Calculated properties

* amorphous InGaZnO4 (cooled at 270 K/ps), Zn atom (bonded to 4 O; 3.47 Å from the defect) at an O vacancy holding one H (charge -1; as H on metal; the missing O was bonded to 2 In and 1 Zn; nearest metals In at 1.9 Å, In at 2.0 Å, In at 2.6 Å, Ga at 3.2 Å and Ga at 3.3 Å): HSE06 on r2SCAN geometries (remark: such values missed their lab check; a learned potential made the glass; metals trap two of the electrons, and in HSE06 such forms are almost never as stable as charge +1; includes a lasting rearrangement of the glass) electric quadrupole interaction constant C_Q(⁶⁷Zn) 25.7 MHz